Relaxed structures from a DFT study of Zn on Bi's site in BiSbTe3 (P2/m)

They can include metastable forms and reference structures, such as a clean host or a free molecule. Learned potentials proposed many of the starting structures, and made any amorphous part.

A periodic cell (Bi9Sb10Te30Zn, charge -1), relaxed in r2SCAN+rVV10:
50
Lattice="-7.5259 8.6777 0.0044 5.0161 4.3389 10.3884 2.5098 8.6777 -10.3928" pbc="T T T"
Sb 1.287 10.812 -8.443
Bi -2.472 13.071 -8.413
Te 0.109 12.98 -6.751
Te 0.104 8.666 -6.736
Te -3.767 15.225 -6.719
Te 3.738 10.853 -6.646
Te -1.232 6.504 -3.766
Te -1.236 10.855 -3.773
Te 2.423 8.691 -3.721
Te -5.118 13.025 -3.705
Te 2.435 13.011 -3.691
Te -1.221 15.15 -3.735
Sb -6.326 10.825 -2.093
Sb 1.239 15.156 -2.051
Bi -2.489 17.319 -2.064
Sb 1.228 6.492 -2.025
Bi -2.508 8.68 -2.041
Sb 1.248 10.852 -2.039
Bi 5.12 13.007 -1.984
Bi -2.566 12.919 -1.944
Te 0.013 4.334 -0.041
Te -3.812 6.549 -0.041
Te -7.476 8.655 -0.024
Te 0 8.665 -0.021
Te -3.787 10.792 0.006
Te 3.754 10.849 -0.011
Te 0.009 13.017 -0.029
Te -3.765 15.185 -0.01
Te 3.765 15.18 -0.007
Te 0.01 17.363 -0.018
Sb -1.27 6.492 1.908
Sb -1.292 10.848 1.91
Sb 6.316 10.891 1.905
Bi 2.5 4.313 1.993
Bi 2.5 8.691 2.033
Bi 2.493 13.021 2.02
Sb -1.237 15.206 1.993
Zn -4.991 8.723 3.034
Te -2.442 8.665 3.592
Te 1.176 6.489 3.698
Te 5.124 8.676 3.663
Te 1.197 10.843 3.727
Te -2.424 12.979 3.653
Te 1.225 15.222 3.726
Te 3.78 6.508 6.613
Te -3.725 10.842 6.614
Te -0.079 13.025 6.649
Te -0.073 8.678 6.68
Bi 2.451 8.733 8.415
Sb -1.262 10.829 8.366

A periodic cell (Bi9Sb10Te30Zn, charge +1), relaxed in r2SCAN+rVV10:
50
Lattice="-7.5259 8.6777 0.0044 5.0161 4.3389 10.3884 2.5098 8.6777 -10.3928" pbc="T T T"
Sb 1.264 10.669 -8.452
Bi -2.457 13.171 -8.338
Te -3.643 18.079 -7.017
Te -0.02 8.67 -6.701
Te 0.121 12.981 -6.718
Te -3.975 15.334 -6.472
Te -1.201 6.535 -3.763
Te -1.262 10.869 -3.785
Te -1.231 15.228 -3.774
Te 2.365 13.024 -3.71
Te -5.131 13.052 -3.672
Te 2.373 8.772 -3.604
Bi -2.495 8.71 -2.054
Bi -2.502 13.033 -2.074
Bi -2.483 17.435 -2.058
Sb 1.186 6.505 -1.955
Sb -6.321 10.818 -1.971
Sb 1.206 10.905 -1.965
Bi 5.071 13.029 -2.01
Sb 1.229 15.173 -2.017
Te 7.461 12.993 -0.096
Te 0.001 4.297 -0.047
Te -0.024 8.687 0.002
Te -3.786 10.831 0.008
Te 3.702 10.895 0.008
Te -0.041 13.103 0.019
Te 3.723 6.482 0.097
Te -3.883 6.662 0.098
Te 3.768 15.279 0.088
Te -0.034 17.365 0.084
Zn -4.234 8.794 1.684
Bi 2.621 4.454 1.93
Sb -1.159 6.482 2.017
Sb -1.193 10.885 2.023
Sb 6.18 10.855 1.975
Bi 2.459 8.751 2.059
Bi 2.423 13.099 2.054
Sb -1.179 15.273 2.05
Te -2.364 8.639 3.588
Te 5.067 8.722 3.714
Te -2.45 12.992 3.716
Te 1.24 6.498 3.766
Te 1.194 10.892 3.798
Te 1.199 15.274 3.815
Te 3.792 6.544 6.612
Te -3.767 10.871 6.603
Te -0.088 8.699 6.712
Te -0.12 12.989 6.69
Bi 2.553 8.681 8.33
Sb -1.263 10.858 8.392

A periodic cell (Bi9Sb10Te30Zn, charge -1), relaxed in r2SCAN+rVV10 with forces of up to 0.11 eV/Å left:
50
Lattice="-7.5259 8.6777 0.0044 5.0161 4.3389 10.3884 2.5098 8.6777 -10.3928" pbc="T T T"
Sb 1.287 10.821 -8.453
Bi -2.476 13.082 -8.41
Te 0.104 8.677 -6.732
Te 3.733 10.87 -6.656
Te 0.101 12.983 -6.742
Te -3.76 15.267 -6.747
Te -1.216 6.501 -3.77
Te -1.232 10.843 -3.762
Te 2.425 8.679 -3.718
Te -5.102 13.019 -3.701
Te 2.428 13.008 -3.687
Te -1.236 15.119 -3.729
Sb -6.32 10.812 -2.088
Bi -2.488 17.315 -2.053
Sb 1.227 6.485 -2.014
Bi -2.501 8.667 -2.024
Sb 1.251 10.846 -2.027
Bi 5.133 12.998 -1.975
Sb 1.225 15.143 -2.043
Bi -2.567 12.9 -1.917
Te 0.017 4.326 -0.039
Te -3.807 6.541 -0.032
Te 3.761 6.507 -0.008
Te -7.459 8.65 -0.01
Te 0.002 8.658 -0.016
Te -3.797 10.756 0.05
Te 3.751 10.846 -0.012
Te 0.008 13.014 -0.019
Te 3.768 15.174 -0.011
Te 0.004 17.358 -0.016
Sb -1.266 6.5 1.907
Sb -1.293 10.848 1.914
Sb 6.325 10.903 1.905
Bi 2.503 4.328 1.996
Bi 2.504 8.7 2.039
Bi 2.488 13.022 2.027
Sb -1.229 15.212 1.987
Zn -4.984 8.778 2.962
Te -2.447 8.667 3.594
Te 1.177 6.498 3.713
Te 5.13 8.678 3.665
Te 1.198 10.843 3.74
Te -2.421 12.983 3.658
Te 1.216 15.227 3.735
Te 3.806 6.48 6.6
Te -3.717 10.821 6.612
Te -0.086 8.659 6.674
Te -0.072 13.004 6.659
Bi 2.46 8.722 8.413
Sb -1.263 10.814 8.373

A periodic cell (Bi19Sb20Te60Zn, charge -1), relaxed in r2SCAN+rVV10:
100
Lattice="10.0357 4.3389 -10.3972 -2.5098 13.0166 10.3928 12.5419 4.3389 10.384" pbc="T T T"
Te 7.602 4.339 -6.733
Te 11.227 6.502 -6.682
Te 13.861 6.523 -3.767
Te 9.969 4.356 -3.698
Te 6.324 6.48 -3.727
Te 9.968 8.696 -3.7
Bi 12.559 8.706 -2.061
Sb 8.743 6.512 -2.011
Sb 16.306 6.536 -2.028
Sb 8.767 10.852 -2.023
Bi 4.969 4.262 -1.931
Te 3.725 2.11 0.005
Te 7.529 4.346 -0.008
Te 3.756 6.515 -0.002
Te 11.293 6.517 -0.001
Te 7.523 8.684 -0.01
Te 15.052 8.682 -0.021
Te 11.281 10.847 -0.019
Te 7.523 13.025 -0.021
Sb 21.35 10.817 1.922
Sb 6.318 15.242 1.935
Sb 13.763 15.18 1.907
Bi 2.512 4.301 1.993
Bi 10.016 4.338 2.019
Sb 6.28 6.512 1.984
Sb 13.803 6.507 1.961
Bi 2.492 8.677 2.028
Bi 10.021 8.691 2.015
Bi 17.549 8.678 2.005
Sb 6.287 10.869 1.987
Sb 13.809 10.853 1.966
Bi 17.55 13.028 2.008
Bi 10.043 13.068 1.969
Zn 10.024 17.388 2.984
Te 20.147 12.987 3.641
Te 12.557 17.349 3.594
Te 5.077 4.321 3.666
Te 1.191 6.479 3.729
Te 8.71 6.509 3.74
Te 16.242 6.509 3.729
Te 5.083 8.673 3.679
Te 12.613 8.673 3.662
Te 16.237 10.848 3.722
Te 8.726 10.885 3.718
Te 5.11 13.045 3.659
Te 12.604 13.017 3.652
Te 8.732 15.218 3.685
Te 16.193 15.18 3.705
Te 3.815 6.539 6.636
Te 11.363 6.516 6.635
Te 3.817 10.865 6.634
Te 11.353 10.863 6.631
Te 3.811 15.206 6.642
Te 11.357 15.205 6.642
Te 18.872 15.183 6.613
Te 7.487 4.345 6.711
Te -0.069 8.692 6.695
Te 7.457 8.695 6.678
Te 14.98 8.686 6.7
Te 7.453 13.033 6.7
Te 14.983 13.036 6.692
Te 14.984 17.375 6.691
Sb 6.246 6.496 8.346
Bi 10.035 8.681 8.347
Bi 17.574 12.995 8.337
Bi 17.569 17.351 8.333
Bi 10.142 4.346 8.433
Sb 13.781 6.511 8.389
Bi 2.474 8.759 8.427
Sb 6.249 10.85 8.38
Sb 13.784 10.85 8.382
Sb -1.262 10.856 8.398
Bi 2.504 13.026 8.353
Bi 10.042 13.031 8.356
Sb 6.248 15.198 8.378
Sb 13.789 15.199 8.396
Bi 10.044 17.376 8.364
Te 8.78 6.513 10.379
Te 5.016 8.678 10.377
Te 12.541 8.682 10.36
Te 1.214 10.906 10.38
Te 8.777 10.851 10.37
Te -2.426 13.018 10.402
Te 5.006 13.019 10.366
Te 12.542 13.023 10.375
Te 8.776 15.191 10.381
Te 16.305 15.19 10.379
Te 12.543 17.359 10.384
Te 16.305 19.526 10.37
Sb 3.717 15.188 12.331
Sb 11.296 10.838 12.372
Bi 7.493 13.017 12.41
Sb 11.298 15.19 12.355
Bi 15.058 17.357 12.405
Te 10.09 13.004 14.055
Te 6.163 15.175 14.108
Te 13.727 15.182 14.124
Te 10.098 17.345 14.057
Te 8.847 15.199 17.029
Te 12.469 17.371 17.072

A periodic cell (Bi9Sb10Te30Zn, charge -1), relaxed in r2SCAN+rVV10:
50
Lattice="-7.5259 8.6777 0.0044 5.0161 4.3389 10.3884 2.5098 8.6777 -10.3928" pbc="T T T"
Sb 1.308 10.828 -8.444
Bi -2.48 13.086 -8.409
Te -3.684 15.396 -6.858
Te 0.112 8.674 -6.732
Te 3.746 10.835 -6.686
Te 0.105 12.98 -6.738
Te -1.219 6.504 -3.756
Te -1.243 10.839 -3.756
Te 2.424 8.672 -3.717
Te -5.096 13.031 -3.702
Te 2.421 12.994 -3.696
Te -1.262 15.093 -3.706
Sb -6.322 10.827 -2.068
Sb 1.23 6.492 -2
Bi -2.509 8.669 -2.015
Sb 1.249 10.838 -2.021
Bi 5.119 12.996 -1.995
Sb 1.239 15.131 -2.018
Bi -2.501 17.318 -2.037
Bi -2.561 12.909 -1.928
Te 0.014 4.322 -0.04
Te -3.799 6.519 -0.042
Te 0.003 8.657 -0.006
Te 3.743 10.844 -0.016
Te -0.001 12.998 -0.001
Te -3.764 15.179 0.002
Te 3.763 15.164 -0.028
Te -0.003 17.341 -0.009
Te -3.855 10.659 0.151
Sb -1.254 6.517 1.939
Sb 6.351 10.911 1.902
Bi 2.5 4.323 2.007
Bi 2.515 8.699 2.042
Sb -1.274 10.844 1.961
Bi 2.498 13.034 2.03
Sb -1.229 15.21 2
Zn -4.898 8.891 2.579
Te -2.466 8.653 3.605
Te 1.18 6.494 3.725
Te 5.145 8.69 3.673
Te -2.427 12.977 3.682
Te 1.215 15.227 3.747
Te 1.212 10.846 3.754
Te 3.802 6.491 6.607
Te -3.725 10.804 6.61
Te -0.098 8.648 6.687
Te -0.079 13.002 6.669
Bi 2.462 8.718 8.413
Sb -1.27 10.816 8.378
Te -2.471 12.992 10.355

A periodic cell (Bi9Sb10Te30Zn, charge -1), relaxed in r2SCAN+rVV10:
50
Lattice="-7.5259 8.6777 0.0044 5.0161 4.3389 10.3884 2.5098 8.6777 -10.3928" pbc="T T T"
Sb 1.309 10.868 -8.454
Bi -2.485 13.119 -8.419
Te -3.662 15.467 -6.915
Te 0.108 8.708 -6.743
Te 0.098 13.006 -6.748
Te -1.221 6.531 -3.764
Te -1.244 10.868 -3.766
Te 2.416 8.7 -3.728
Te 2.411 13.019 -3.709
Te -5.095 13.07 -3.717
Te -1.271 15.11 -3.71
Sb -6.329 10.86 -2.082
Sb 1.226 6.525 -2.008
Bi -2.513 8.694 -2.021
Sb 1.243 10.869 -2.031
Bi 5.111 13.026 -2.013
Sb 1.239 15.152 -2.017
Bi -2.512 17.35 -2.038
Bi -2.561 12.947 -1.944
Te 0.013 4.341 -0.056
Te -3.8 6.533 -0.063
Te 3.761 6.527 -0.006
Te 0 8.687 -0.014
Te 3.737 10.88 -0.026
Te -0.006 13.02 -0.007
Te 3.76 15.185 -0.037
Te -0.01 17.367 -0.018
Te -3.88 10.657 0.169
Sb -1.264 6.549 1.926
Sb 6.349 10.949 1.893
Bi 2.489 4.359 2.012
Bi 2.513 8.731 2.034
Sb -1.284 10.868 1.968
Bi 2.49 13.067 2.027
Sb -1.229 15.242 1.987
Zn -4.886 8.969 2.46
Te -2.486 8.67 3.596
Te 1.235 2.18 3.696
Te 1.172 6.528 3.721
Te 5.141 8.721 3.659
Te 1.21 10.869 3.746
Te -2.435 12.999 3.676
Te 1.211 15.263 3.739
Te 3.808 6.511 6.585
Te -3.731 10.825 6.595
Te -0.109 8.663 6.669
Te -0.083 13.023 6.656
Bi 2.46 8.736 8.399
Sb -1.274 10.841 8.351
Te -2.478 13.022 10.33

A periodic cell (Bi9Sb10Te30Zn, charge -1), relaxed in HSE06:
50
Lattice="-7.5259 8.6777 0.0044 5.0161 4.3389 10.3884 2.5098 8.6777 -10.3928" pbc="T T T"
Sb 1.289 10.819 -8.453
Bi -2.477 13.072 -8.426
Te 0.103 8.676 -6.775
Te 0.105 12.984 -6.787
Te 3.72 10.876 -6.684
Te -3.788 15.211 -6.749
Te -1.217 6.503 -3.729
Te 2.428 8.684 -3.684
Te -1.225 10.844 -3.727
Te -5.119 13.01 -3.666
Te 2.422 13.01 -3.664
Te -1.211 15.153 -3.706
Sb -6.326 10.813 -2.082
Bi -2.481 17.313 -2.05
Sb 1.223 6.483 -2.014
Bi -2.504 8.676 -2.025
Sb 1.246 10.85 -2.034
Bi 5.14 13.005 -1.967
Sb 1.231 15.144 -2.048
Bi -2.562 12.909 -1.925
Te 0.014 4.333 -0.04
Te -3.801 6.538 -0.045
Te -7.481 8.651 -0.018
Te -0.005 8.664 -0.023
Te -3.768 10.806 0.004
Te 3.751 10.848 -0.013
Te 0.008 13.019 -0.034
Te -3.765 15.184 -0.017
Te 3.773 15.18 -0.01
Te 0.005 17.366 -0.02
Sb -1.262 6.501 1.902
Sb -1.296 10.859 1.9
Sb 6.32 10.901 1.891
Bi 2.498 4.319 1.977
Bi 2.494 8.697 2.017
Bi 2.483 13.023 2.004
Sb -1.235 15.216 1.983
Zn -5 8.723 3.019
Te -2.433 8.673 3.564
Te 5.118 8.674 3.624
Te -2.425 12.992 3.619
Te 1.169 6.495 3.661
Te 1.191 10.847 3.689
Te 1.206 15.224 3.689
Te 3.805 6.501 6.653
Te -0.077 8.676 6.718
Te -3.715 10.83 6.655
Te -0.081 13.018 6.688
Bi 2.454 8.737 8.432
Sb -1.268 10.824 8.38

A periodic cell (Bi9Sb10Te30Zn, net moment 1 μB), relaxed in HSE06:
50
Lattice="-7.5259 8.6777 0.0044 5.0161 4.3389 10.3884 2.5098 8.6777 -10.3928" pbc="T T T"
Sb 1.285 10.821 -8.433
Bi -2.484 13.076 -8.405
Zn -2.482 17.379 -7.24
Te 0.104 8.672 -6.752
Te 0.102 12.989 -6.768
Te -3.811 15.185 -6.704
Te 3.714 10.875 -6.643
Te -1.213 6.504 -3.744
Te 2.425 8.679 -3.703
Te -1.22 10.851 -3.749
Te -5.129 12.994 -3.671
Te 2.415 13.016 -3.69
Te -1.205 15.168 -3.734
Sb -6.319 10.806 -2.083
Sb 1.232 15.145 -2.068
Bi -2.479 17.319 -2.062
Sb 1.226 6.477 -2.017
Bi -2.491 8.675 -2.042
Sb 1.247 10.849 -2.048
Bi 5.137 13.01 -1.975
Bi -2.554 12.91 -1.93
Te 0.02 4.332 -0.024
Te -3.809 6.544 -0.028
Te 3.759 6.508 -0.019
Te -0.007 8.666 -0.024
Te -3.755 10.817 0.009
Te 3.749 10.846 -0.01
Te 0.013 13.019 -0.032
Te 3.769 15.179 -0.004
Te 0.007 17.373 -0.021
Sb -1.269 6.514 1.923
Sb -1.299 10.869 1.924
Sb 6.315 10.906 1.898
Bi 2.497 4.314 1.996
Bi 2.49 8.698 2.032
Bi 2.483 13.023 2.024
Sb -1.238 15.223 1.991
Te -2.405 8.678 3.616
Te 5.112 8.668 3.638
Te -2.422 13 3.639
Te 1.166 6.489 3.68
Te 1.194 10.843 3.712
Te 1.201 15.212 3.705
Te 3.812 6.518 6.65
Te -3.706 10.841 6.631
Te -0.057 8.682 6.71
Te -0.084 13.023 6.671
Bi 2.465 8.746 8.445
Sb -1.266 10.821 8.371
Te -2.483 12.982 10.367

A periodic cell (Bi9Sb10Te30Zn, charge +1), relaxed in HSE06:
50
Lattice="-7.5259 8.6777 0.0044 5.0161 4.3389 10.3884 2.5098 8.6777 -10.3928" pbc="T T T"
Sb 1.225 10.647 -8.474
Bi -2.438 13.172 -8.359
Te -3.691 18.036 -7.034
Te 0.113 12.992 -6.753
Te -0.021 8.66 -6.737
Te -4.014 15.344 -6.504
Te -1.261 10.858 -3.758
Te -1.197 6.539 -3.741
Te 2.333 13.038 -3.666
Te -1.221 15.224 -3.73
Te 2.382 8.757 -3.576
Te -5.131 13.053 -3.649
Bi -2.499 13.023 -2.074
Sb 1.177 6.489 -1.953
Bi -2.49 8.713 -2.047
Sb -6.316 10.83 -1.961
Sb 1.213 10.89 -1.968
Bi 5.088 13.026 -1.996
Sb 1.217 15.169 -2.021
Bi -2.478 17.441 -2.044
Te 0.004 4.295 -0.056
Te 7.447 13.002 -0.087
Te -0.025 8.686 0.001
Te -3.782 10.847 -0.006
Te 3.699 10.895 0.006
Te -0.038 13.109 0.022
Te 3.713 6.483 0.094
Te -3.89 6.653 0.084
Te 3.779 15.291 0.108
Te -0.04 17.363 0.096
Zn -4.242 8.798 1.666
Bi 2.653 4.484 1.914
Sb -1.16 6.493 2.026
Bi 2.461 8.761 2.048
Sb 6.175 10.843 1.972
Sb -1.189 10.891 2.027
Bi 2.415 13.102 2.047
Sb -1.17 15.28 2.043
Te -2.338 8.649 3.566
Te 1.238 6.512 3.727
Te 5.073 8.728 3.696
Te -2.438 12.989 3.698
Te 1.194 10.899 3.767
Te 1.197 15.273 3.782
Te 3.798 6.541 6.64
Te -0.085 8.704 6.742
Te -3.749 10.864 6.657
Te -0.129 12.978 6.717
Bi 2.571 8.678 8.332
Sb -1.244 10.849 8.393

A periodic cell (Bi9Sb10Te30Zn, charge -1), relaxed in DD-RSH-CAM:
50
Lattice="-7.5259 8.6777 0.0044 5.0161 4.3389 10.3884 2.5098 8.6777 -10.3928" pbc="T T T"
Sb 1.29 10.817 -8.45
Bi -2.476 13.07 -8.417
Te 0.106 12.981 -6.76
Te 0.104 8.672 -6.748
Te -3.794 15.193 -6.713
Te 3.717 10.891 -6.649
Te -1.223 6.502 -3.761
Te -1.23 10.847 -3.761
Te 2.426 8.686 -3.711
Te -5.118 13.015 -3.694
Te 2.425 13.013 -3.688
Te -1.216 15.147 -3.734
Sb -6.328 10.818 -2.087
Sb 1.232 15.149 -2.051
Bi -2.484 17.314 -2.06
Sb 1.223 6.486 -2.018
Bi -2.505 8.677 -2.036
Sb 1.243 10.852 -2.037
Bi 5.13 13.007 -1.978
Bi -2.563 12.913 -1.937
Te 0.014 4.332 -0.04
Te -3.808 6.548 -0.04
Te -7.474 8.652 -0.017
Te -0.004 8.665 -0.023
Te -3.776 10.799 0.007
Te 3.751 10.847 -0.013
Te 0.009 13.02 -0.034
Te -3.765 15.185 -0.015
Te 3.77 15.181 -0.01
Te 0.006 17.364 -0.02
Sb -1.259 6.496 1.905
Sb -1.291 10.857 1.903
Sb 6.318 10.895 1.896
Bi 2.5 4.32 1.986
Bi 2.495 8.695 2.027
Bi 2.486 13.024 2.015
Sb -1.234 15.212 1.986
Zn -4.998 8.721 3.011
Te -2.408 8.67 3.591
Te -2.423 12.987 3.646
Te 1.175 6.495 3.695
Te 5.119 8.674 3.652
Te 1.194 10.847 3.721
Te 1.212 15.225 3.722
Te 3.795 6.504 6.62
Te -3.72 10.833 6.623
Te -0.074 8.678 6.691
Te -0.082 13.022 6.66
Bi 2.455 8.735 8.422
Sb -1.267 10.825 8.374

A periodic cell (Bi9Sb10Te30Zn, net moment 1 μB), relaxed in DD-RSH-CAM:
50
Lattice="-7.5259 8.6777 0.0044 5.0161 4.3389 10.3884 2.5098 8.6777 -10.3928" pbc="T T T"
Sb 1.285 10.82 -8.431
Bi -2.483 13.074 -8.397
Zn -2.48 17.377 -7.238
Te 0.104 8.667 -6.728
Te 0.101 12.987 -6.744
Te -3.818 15.164 -6.669
Te 3.71 10.893 -6.61
Te -1.219 6.503 -3.775
Te -1.227 10.854 -3.781
Te -1.213 15.162 -3.759
Te 2.424 8.68 -3.727
Te -5.127 12.998 -3.696
Te 2.42 13.018 -3.712
Bi -2.493 8.675 -2.052
Sb -6.322 10.81 -2.089
Sb 1.244 10.851 -2.052
Sb 1.233 15.15 -2.072
Bi -2.481 17.321 -2.07
Sb 1.225 6.479 -2.021
Bi 5.126 13.012 -1.987
Bi -2.555 12.914 -1.941
Te 0.021 4.331 -0.025
Te 3.759 6.509 -0.018
Te -3.816 6.554 -0.022
Te -0.005 8.667 -0.025
Te -3.762 10.81 0.011
Te 3.749 10.845 -0.011
Te 0.014 13.02 -0.032
Te 3.766 15.18 -0.004
Te 0.008 17.37 -0.021
Sb -1.264 6.508 1.926
Sb -1.293 10.867 1.927
Sb 6.314 10.901 1.902
Bi 2.499 4.316 2.003
Bi 2.491 8.696 2.041
Bi 2.486 13.023 2.034
Sb -1.236 15.219 1.994
Te -2.378 8.674 3.642
Te 1.173 6.489 3.712
Te 5.113 8.669 3.662
Te 1.197 10.843 3.743
Te -2.423 12.997 3.664
Te 1.208 15.213 3.736
Te 3.8 6.521 6.62
Te -3.714 10.844 6.601
Te -0.082 13.026 6.646
Te -0.051 8.683 6.686
Bi 2.467 8.745 8.435
Sb -1.266 10.823 8.364
Te -2.478 12.983 10.366

A periodic cell (Bi9Sb10Te30Zn, charge +1), relaxed in DD-RSH-CAM:
50
Lattice="-7.5259 8.6777 0.0044 5.0161 4.3389 10.3884 2.5098 8.6777 -10.3928" pbc="T T T"
Sb 1.239 10.661 -8.459
Bi -2.446 13.17 -8.342
Te -3.707 18.075 -6.993
Te -0.018 8.661 -6.712
Te 0.123 12.984 -6.726
Te -3.992 15.348 -6.469
Te -1.2 6.54 -3.767
Te -1.262 10.862 -3.787
Te -1.223 15.229 -3.768
Te 2.346 13.033 -3.69
Te -5.134 13.062 -3.678
Te 2.372 8.76 -3.593
Bi -2.495 8.711 -2.062
Bi -2.501 13.032 -2.087
Bi -2.482 17.434 -2.057
Sb 1.179 6.494 -1.955
Sb -6.318 10.826 -1.975
Sb 1.207 10.894 -1.969
Bi 5.078 13.028 -2.008
Sb 1.223 15.175 -2.023
Te 0.002 4.296 -0.052
Te 7.466 13 -0.085
Te -0.025 8.686 0.003
Te -3.777 10.856 -0.014
Te 3.704 10.894 0.009
Te -0.039 13.109 0.019
Te 3.716 6.486 0.096
Te -3.873 6.63 0.067
Te 3.769 15.287 0.099
Te -0.036 17.362 0.092
Zn -4.265 8.788 1.673
Bi 2.639 4.467 1.929
Sb -1.16 6.49 2.029
Sb -1.189 10.888 2.031
Sb 6.183 10.851 1.98
Bi 2.464 8.755 2.064
Bi 2.422 13.1 2.059
Sb -1.176 15.273 2.052
Te -2.341 8.645 3.593
Te 5.08 8.725 3.717
Te -2.443 12.985 3.72
Te 1.244 6.503 3.759
Te 1.199 10.897 3.797
Te 1.202 15.271 3.813
Te 3.798 6.535 6.608
Te -3.752 10.867 6.629
Te -0.085 8.704 6.715
Te -0.131 12.984 6.688
Bi 2.56 8.675 8.319
Sb -1.251 10.851 8.388
